V5Al2 (space group C2/m, No. 12), (100) face, 9.1 Å thin film by GGA-PBEsol => work function φ 3.95 eV
NbWSi3C5 (space group P3m1, No. 156), neutral v_C (site 3 of 5), 40 atoms per supercell by r²SCAN => average DOS within approximately ±0.4 eV of the Fermi level 0.317 states/eV per atom
RbNa5As2 (space group Immm), (010) surface, 13.4 Å film by sX-LDA => computed energy gap 0.25 eV
RhSn2 (space group I4/mcm), Nb substituting for Rh, 1 in 8 by AM05 => average DOS within approximately ±0.4 eV of the Fermi level 0.411 states/eV per atom
LaPdSb2 (space group P4/nmm, No. 129), (100) face, 6.7 Å thin film by optB88-vdW (remark: doubtful: it includes the strain energy of another functional's geometry) => surface energy per unit area 0.94 J m-2
Ag2GeSSe2 (space group Cmc21, No. 36), (010) face, 10.7 Å thin film by r²SCAN => conduction band minimum below the vacuum level 4.58 eV
BaMgPdAl (space group R3m, No. 160) by MACE-MPA-0 (machine-learned potential) => Hill shear modulus 16.33 GPa, E_VRH 41.65 GPa, single-crystal elastic constant C11 73.72 GPa, single-crystal elastic constant C12 26.60 GPa, single-crystal elastic constant C13 18.57 GPa, single-crystal elastic constant C33 31.53 GPa
RbNiC2N2Br (space group I4/mmm, No. 139), neutral v_Ni (next to 4 N), 28-atom supercell, referenced to the pure elements by r²SCAN (remark: doubtful) => formation enthalpy 4.23 eV
ferroferric oxide (space group Amm2, No. 38), Sc_Fe (site 1 of 2), 1/18 substitution by HSE => average DOS within approximately ±0.4 eV of the Fermi level 0.018 states/eV per atom, total magnetic moment per cell 5 μ_B, largest atomic spin magnetic moment 4.101 μ_B
Mo3VS4Te4 (space group Imm2, No. 44), neutral Te_Mo (3-fold site), 24 atoms per supercell by rVV10 => mean outward relaxation of the nearest neighbours around the defect 0.220 Å, maximum atomic displacement in the host lattice 0.449 Å
CsScS2 (space group R-3m, No. 166), neutral v_S, 28 atoms per supercell by r2SCAN+rVV10 (remark: doubtful: the moment doesn't fit the electron count, so bands are partly filled on this k-mesh) => total magnetic moment per cell 1.221 μ_B, largest atomic spin magnetic moment 0.087 μ_B
calcium ruthenium trioxide (space group Pnma, No. 62) by PBEsol+DMFT => largest screened d-shell local moment in the paramagnetic phase 1.270 μ_B, largest instantaneous d-shell moment m_inst 1.884 μ_B, m*/m_band 2.806
Ga5AlP3Sb3 (space group Pmm2, No. 25), neutral v_Ga (site 4 of 5), 24-atom supercell, referenced to the pure elements by MACE-MPA-0 (machine-learned potential) => formation enthalpy 3.42 eV
Nb3WCr8 (space group P3m1, No. 156) by r²SCAN => average DOS within approximately ±0.4 eV of the Fermi level 1.091 states/eV per atom
HfPdSb (space group P-62m, No. 189) by WC => average DOS within approximately ±0.4 eV of the Fermi level 0.621 states/eV per atom
Zn2CuGaS4 (space group I-42m) by HSE => formation energy -0.83 eV/atom